Computed values

Formula	Symmetry	System	Theory	Remark	Result
PtPdGeSi	Pmn2_1	-	GGA-PBE	-	DOS near E_F (about ±0.2 eV) 0.272 states/eV per atom
L12 Fe3Pt	Pm-3m	(111) surface, 4.2 Å film	WC	-	DOS near E_F (about ±0.2 eV) 1.267 states/eV per atom; degree of spin polarisation around E_F -61.58 %; maximum local spin moment 2.803 Bohr magnetons
hafnium phosphide	Fm-3m	-	GGA-PBE	-	DOS near E_F (about ±0.2 eV) 0.412 states/eV per atom; Fermi velocity averaged over the Fermi surface 8.905 10⁵ m/s
HfMoC	P3m1	(11-20) surface, 6.3 Å film	GGA-PBE	-	DOS near E_F (about ±0.2 eV) 0.715 states/eV per atom
zirconium platinum germanide ZrPtGe2	Pmn2_1	-	DFT-LDA	-	DOS near E_F (about ±0.2 eV) 0.374 states/eV per atom
Sc-In-Ga compound Sc4InGa	P-6m2	(11-20) face, 9.9 Å thick film	GGA-PBE	-	DOS near E_F (about ±0.2 eV) 1.264 states/eV per atom
B20 NiSi	P213	(110) surface, 9.6 Å film	GGA-PBE	-	DOS near E_F (about ±0.2 eV) 0.433 states/eV per atom
Fe-Mn-Pt-Ni compound Fe3MnPtNi	P4mm	(110) face, 3.6 Å thick film	BLYP	-	DOS near E_F (about ±0.2 eV) 1.134 states/eV per atom; degree of spin polarisation around E_F -64.67 %; maximum local spin moment 3.724 Bohr magnetons
fcc titanium	-	-	revPBE	-	DOS near E_F (about ±0.2 eV) 1.726 states/eV per atom; Fermi velocity averaged over the Fermi surface 3.342 10⁵ m/s
TaSnS4	P2/m	-	r2SCAN meta-GGA	-	DOS near E_F (about ±0.2 eV) 0.411 states/eV per atom
Pd2GeSi	Pmn21	-	r2SCAN meta-GGA	-	DOS near E_F (about ±0.2 eV) 0.231 states/eV per atom
palladium nickel silicide PdNiSi2	Pmn2_1	(100) face, 10.2 Å thick film	RPBE	-	DOS near E_F (about ±0.2 eV) 0.368 states/eV per atom
yttrium iron nickel silicide YFeNiSi2	I-4m2	-	RPBE	-	DOS near E_F (about ±0.2 eV) 0.600 states/eV per atom
vanadium diselenide	P-3m1	-	DFT-LDA	-	DOS near E_F (about ±0.2 eV) 0.798 states/eV per atom; Fermi velocity averaged over the Fermi surface 3.066 10⁵ m/s; maximum local spin moment 0.000 Bohr magnetons
Co-Fe compound CoFe	P2_1/m	(010) face, 12.0 Å thick film	GGA-PBE	-	DOS near E_F (about ±0.2 eV) 0.909 states/eV per atom; degree of spin polarisation around E_F -66.66 %; maximum local spin moment 2.809 Bohr magnetons
palladium nickel germanide PdNiGe2	Pmn2_1	-	optB86b-vdW	-	DOS near E_F (about ±0.2 eV) 0.263 states/eV per atom
rock-salt zirconium nitride(001) surface	-	4.6 Å thick film	GGA-PBEsol	-	DOS near E_F (about ±0.2 eV) 0.482 states/eV per atom
Ni2Cu3	-	(001) film, about 13 Å thick ({110} on the underlying cubic axes)	PW91	-	DOS near E_F (about ±0.2 eV) 1.037 states/eV per atom; degree of spin polarisation around E_F -46.86 %; maximum local spin moment 0.386 Bohr magnetons
titanium niobium oxide TiNbO4	I-4m2	(100) face, 5.9 Å thick film	GGA-PBE	-	DOS near E_F (about ±0.2 eV) 0.317 states/eV per atom; degree of spin polarisation around E_F 26.01 %; maximum local spin moment 0.168 Bohr magnetons
In2BPSb2(11-20) surface	P3m1	6.3 Å thick film	r2SCAN+SOC	-	DOS near E_F (about ±0.2 eV) 0.187 states/eV per atom
FeB-type TiSi	Pnma	-	rev-vdW-DF2	-	DOS near E_F (about ±0.2 eV) 0.302 states/eV per atom
Nb-Mo compound NbMo	P2/m	(100) face, 9.3 Å thick film	r2SCAN meta-GGA	-	DOS near E_F (about ±0.2 eV) 0.630 states/eV per atom
manganese disulfide(001) surface	Pa-3	11.0 Å thick film	GGA-PBE	-	DOS near E_F (about ±0.2 eV) 0.473 states/eV per atom; degree of spin polarisation around E_F -91.05 %; maximum local spin moment 2.969 Bohr magnetons
HfSnS2Se2	Cm	nanosheet, 2 monolayers	GGA-PBEsol	-	DOS near E_F (about ±0.2 eV) 0.180 states/eV per atom
tetragonal WSi2	I4/mmm	(001) surface, 15.6 Å film	GGA-PBE	-	DOS near E_F (about ±0.2 eV) 0.350 states/eV per atom
RuCoGeSi(100) surface	P2_1	13.9 Å thick film	r2SCAN meta-GGA	-	DOS near E_F (about ±0.2 eV) 0.395 states/eV per atom; degree of spin polarisation around E_F -5.93 %; maximum local spin moment 1.006 Bohr magnetons
Ag-Cu-Sn compound AgCuSn	-	(001)-oriented film, about 13 Å thick, with antimony in place of the outermost tin	GGA-PBE	-	DOS near E_F (about ±0.2 eV) 0.369 states/eV per atom
AlBSb2	R3m	-	r2SCAN meta-GGA	-	DOS near E_F (about ±0.2 eV) 0.020 states/eV per atom
tin germanide SnGe	P-6m2	-	GGA-PBEsol	-	DOS near E_F (about ±0.2 eV) 0.058 states/eV per atom
Al-Cu compound AlCu	-	(11-20)-oriented film, about 10 Å thick, with gallium in place of the outermost aluminum	LDA+SOC	-	DOS near E_F (about ±0.2 eV) 0.300 states/eV per atom
barium zirconium iron phosphide BaZrFe4P4	C2/m	(010) face, 3.8 Å thick film	GGA-PBEsol	doubtful	DOS near E_F (about ±0.2 eV) 1.552 states/eV per atom
Ni2GeSi(010) surface	Pmn2_1	15.8 Å thick film	GGA-PBEsol	-	DOS near E_F (about ±0.2 eV) 0.437 states/eV per atom